C4H5NO3 in No. 19, pressure: 2 GPa | r²SCAN+D3(BJ) (remark: doubtful) | average electron effective mass 5.87 mₑ
InPd4Sc2Zn in No. 5 | BEEF-vdW | density of states within about 0.4 eV of the Fermi energy 0.574 states/eV per atom
BaH4O4P2 in No. 68 | r²SCAN+D3(BJ) | longest P–X distance (X = first-shell neighbor) 1.512 Å
CrHfTi in No. 74 | PBEsol | density of states within about 0.2 eV of the Fermi energy 1.549 states/eV per atom | G_Hill 22.29 GPa | E_Hill 63.63 GPa | isotropic Poisson ratio (VRH) 0.427 | longitudinal sound velocity vl (polycrystalline) 4.280 km/s | transverse acoustic velocity vT in polycrystalline form 1.524 km/s
Ag4Co3Cu in No. 156 | r²SCAN+rVV10 | volume per atom 14.1 Å³ per atom
CHf2Pb2 in No. 166 | PBEsol | ΔHf -0.47 eV per atom
AsCl6InPb in No. 149, cell parameters taken from ScInPbCl6 | r²SCAN0 | calculated Eg^dir 3.747 eV
Al5FeTi4 in No. 123 | PET-OMat-S (machine-learned potential) | lowest zone-center optical phonon frequency (negative if imaginary) 86.15 cm-1
BaNbAs2 in R-3m, on the lattice of BaNbP2 | r²SCAN | density of states within about 0.2 eV of the Fermi energy 0.582 states/eV per atom | average band velocity magnitude at EF 3.858 10⁵ m/s
Al2As5B2Ga in No. 160 | N12 | harmonic mean of the directional hole effective masses 0.180 mₑ
MnNiTa2 in No. 123 | SOGGA | ΔHf -0.16 eV per atom
Au6CdAs in Pmm2 | PET-OMat-S (machine-learned potential) (remark: without LO-TO splitting) | top zone-centre optical mode 135 cm-1
Au2CuIn in P4/mmm, on the lattice of Ni2CuIn | MGGAC | density of states within about 0.2 eV of the Fermi energy 0.228 states/eV per atom
CuGaU in No. 189 | HSE06 (remark: doubtful: it relaxed to a cell whose proportions differ from the given one's by over 8%) | density of states within about 0.2 eV of the Fermi energy 0.356 states/eV per atom | spin polarization near EF 22.21 % | largest single-site spin moment (m_max) 2.341 μB
LaZr2Si in Cmcm | PBEsol | density of states within about 0.2 eV of the Fermi energy 1.252 states/eV per atom
P2Pt2Sr in No. 139 | PBEsol | ΔHf -0.79 eV per atom